RPBE gives the intermetallic ZrSn<sub>2</sub>(010) surface (No. 63) a RPBE E<sub>ads</sub>(N<sub>2</sub>, molecular) of -0.24 eV.
r²SCAN gives Ca14SnGe17O48 (P1) a net magnetic moment μ of 0.00 μ_B/atom.
r²SCAN gives intermetallic BaPdPtIn<sub>2</sub> (No. 129) a mass density of 9.04 g/cm^3, an E<sub>compound</sub> − E<sub>competing</sub> phases of -1 meV/atom, an atomisation energy per atom of 4.07 eV/atom and a N(E<sub>F</sub>) of 0.57 per eV per atom.
vdW-DF-cx predicts that cesium neodymium telluride (CsNdTe<sub>2</sub>) (No. 166) has an E<sub>f</sub> of -1.43 eV/atom.
r²SCAN predicts that Ca<sub>2</sub>GeO<sub>6</sub>Ti (No. 14) has a net magnetic moment μ of 0.00 μ_B/atom.
r²SCAN gives a (11-20)-oriented surface of calcium iridium oxide (Ca<sub>3</sub>IrO<sub>6</sub>) (No. 148) a surface formation energy of 1.09 J m-2.
r²SCAN gives potassium barium rhenium oxide (KBa<sub>2</sub>ReO<sub>6</sub>) (No. 14) a rigidity modulus of 29 GPa and a Young's modulus E of 77 GPa.
r²SCAN+rVV10 predicts that HfNb3Se2 (P4mm) has a mass density of 8.70 g/cm^3, an E<sub>compound</sub> − E<sub>competing</sub> phases of 12 meV/atom, an atomisation energy per atom of 6.17 eV/atom and a N(E<sub>F</sub>) of 0.41 per eV per atom.
GGA-PBEsol predicts that intermetallic Ca<sub>6</sub>Mg<sub>23</sub> (No. 225) has an E<sub>f</sub> of -0.07 eV/atom.
HSE gives Cu2WTe4 (P-42c) a calculated direct gap E<sub>g</sub>^dir of 1.19 eV and a calculated energy gap including spin-orbit interaction of 0.68 eV.
r²SCAN predicts that calcium dysprosium oxide (Ca<sub>3</sub>Dy<sub>2</sub>O<sub>6</sub>) (No. 12) has a mass density of 5.48 g/cm^3 and an E<sub>compound</sub> − E<sub>competing</sub> phases of 94 meV/atom.
r²SCAN gives SrBe3O4 (P6322) a calculated bandgap of 4.73 eV.